MgNbI4 (space group R-3m, #166) by SCAN+rVV10 (remark: doubtful: a missing or small moment may come from starting with too little spin, or none) => mean density of states in a window of roughly ±0.2 eV centred on E_F 0.450 states/eV per atom
anti-Ruddlesden-Popper Ca4Sb2O (space group I4/mmm) by LC-ωPBE => calculated direct band gap 6.191 eV